{"formula": "trigonal NbTaN", "sg": "P3m1", "xc": "r²SCAN+SOC", "density of states within about 0.2 eV of the Fermi level [states/eV per atom]": 0.373, "mean Fermi velocity [10⁵ m/s]": 6.431}
{"formula": "hexagonal MoTaCN", "sg": "P6̄m2", "case": "(112̄0) surface, film 5.4 angstroms in thickness", "xc": "r2SCAN", "density of states within about 0.2 eV of the Fermi level [states/eV per atom]": 0.269}
{"formula": "trigonal W₂Ta", "sg": "P3̄m1", "xc": "revPBE", "density of states within about 0.2 eV of the Fermi level [states/eV per atom]": 0.454}
{"formula": "orthorhombic distrontium copper trioxide", "sg": "Immm", "case": "(001) surface, film 19.1 angstroms in thickness", "xc": "r2SCAN", "remark": "doubtful", "density of states within about 0.2 eV of the Fermi level [states/eV per atom]": 0.118}
{"formula": "monoclinic Ti₂Hf", "sg": "C2/m", "case": "(100) surface, film 4.8 angstroms in thickness", "xc": "r2SCAN", "density of states within about 0.2 eV of the Fermi level [states/eV per atom]": 1.590}
{"formula": "tetragonal Cu₂CeSiGe", "sg": "I4mm", "case": "(100) surface, film 4.1 angstroms in thickness", "xc": "PBE+D3", "density of states within about 0.2 eV of the Fermi level [states/eV per atom]": 1.409, "spin polarisation near the Fermi level [%]": 71.32, "largest spin moment on one atom [μB]": 0.815}
{"formula": "MnP-type nickel monogermanide", "case": "(100) surface, film 10.6 angstroms in thickness", "xc": "WC", "density of states within about 0.2 eV of the Fermi level [states/eV per atom]": 0.438}
{"formula": "Sn₂AuPd", "case": "(101̄0) surface slab, approx. thickness 15 Å, In instead of the outermost Sn", "xc": "PBEsol", "remark": "doubtful", "density of states within about 0.2 eV of the Fermi level [states/eV per atom]": 0.372}